Computed values

Calculations on HfCl4 adsorbed on a full inhibitor layer of (tert-butyl)(dimethylamino)dimethylsilane (bound by SiMe2(tBu)(NMe2) → SiC8H20N* + ½ H2; 2.0 per nm²), less one molecule per cell, on clean (110) surface of tungsten (1.48 nm² of surface per supercell) with rev-vdW-DF2//r2SCAN+rVV10 (remark: not checked against measurements) yield an E_ads of the molecule (negative = bound) of -3.01 eV.
With HSE06-D3(BJ)//r2SCAN+rVV10, we obtain for HfCl4 adsorbed on a full inhibitor layer of aniline (bound by aniline + OH* → C6H6N* + H2O; 4.6 per nm²), less one molecule per cell, on hydroxylated m-HfO₂(1̄11) (2.3 terminal OH/nm², 2.3 bridging OH/nm²) (1.31 nm² of surface per supercell) (remark: not checked against measurements) an E_ads of the molecule (negative = bound) of -0.79 eV.
With optB88-vdW//r2SCAN+rVV10, we obtain for Mo(CO)6 adsorbed on a full inhibitor layer of trimethoxy(propyl)silane (bound by Si(nPr)(OMe)3 → SiC5H13O2* + CH3O*; 1.7 per nm²), less one molecule per cell, on pristine TiN(100) (1.78 nm² of surface per supercell) (remark: not checked against measurements; the adsorbed precursor has a lower state, perhaps behind a barrier) an E_ads of the molecule (negative = bound) of -1.15 eV.
With ωB97M-V//r2SCAN+rVV10, we obtain for tricarbonyl(trimethylenemethane)ruthenium adsorbed on a full inhibitor layer of octylphosphonic acid (bound by OctPO3H2 + OH* → PC8H18O3* + H2O; 4.1 per nm²), less one molecule per cell, on a-SiO₂ with an OH site density of 4.1 sites/nm² (1.45 nm² of surface per supercell) (remark: not checked against measurements; one patch of a glass that a learned potential made; the reference layer relaxed to a lower form; the slab has a lower form) an E_ads of the molecule (negative = bound) of -0.62 eV.
With RPBE//r2SCAN+rVV10, we obtain for bis(acetylacetonato)dioxomolybdenum adsorbed on clean (111) surface of copper (1.48 nm² of surface per supercell) (remark: not checked against measurements) an E_ads of the molecule (negative = bound) of 0.83 eV.
With rev-vdW-DF2//r2SCAN+rVV10, we obtain for bis(cyclopentadienyl)dimethylhafnium adsorbed on a full inhibitor layer of acetylacetone (enol) (bound by Hacac → C5H7O2* + ½ H2; 2.5 per nm²), less one molecule per cell, on clean (0001) surface of ruthenium (1.57 nm² of surface per supercell) (remark: not checked against measurements) an E_ads of the molecule (negative = bound) of -0.92 eV.
Calculations on MoO2Br2 adsorbed on bare cubic TaN(100), distorted (1.54 nm² cell) with RPBE//r2SCAN+rVV10 (remark: not checked against measurements; its electronic state is in doubt; the ideal slab's distortion is peculiar to this cell) yield an E_ads of the molecule (negative = bound) of -3.98 eV.